Computed values

gaseous In(MeCp)Me, name: methyl(methylcyclopentadienyl)indium by ωB97M-V//ωB97X-D3(BJ) (remark: not checked against measurements) -> vertical ionization potential 6.53 eV, adiabatic ionization energy (AIE) 5.68 eV, vertical electron affinity (VEA) 1.01 eV, AEA (anion rearranges) 1.76 eV, vertical detachment energy (VDE) of the structurally rearranged anion 2.46 eV